compound	space group	case	method	result
TaW2Mo	Fm-3m, No. 225	neutral vacant molybdenum site (Va(Mo)), 32 atoms/cell	DFT (r2SCAN)	average outward displacement of the defect's nearest neighbors -0.019 Å; maximum host-atom displacement 0.019 Å
MgYAu4Al2	R-3m, No. 166	-	DFT (r2SCAN)	lattice parameter along the a axis 4.457 Å; unit cell dimension c 25.72 Å
MgLaGa2Al	I-4m2	(100) surface, 4.3 Å film	r²SCAN+SOC	workfunction 3.5 eV
monoclinic fergusonite lutetium niobate	-	calcium incorporated on the lutetium sublattice (Ca(Lu)), substituted fraction x = 1/4	DFT (r2SCAN)	lattice parameter along the a axis 7.114 Å; unit cell dimension b 10.88 Å; unit cell dimension c 5.086 Å; ⟨d_NN⟩ (dopant site, 8-fold coordination) 2.405 Å; relative variation of the volume per atom 1.572 %